Calculations on the Ni_Ti defect in rutile TiO₂ (total magnetic moment 1 μB for q = -1 and 2 μB for q = -2) with r²SCAN (remark: depends on the cell's size; the host also self-traps holes; such energies were too low in their lab check) yield a Franck-Condon photoionization energy for hole release from charge -1 of 1.54 eV.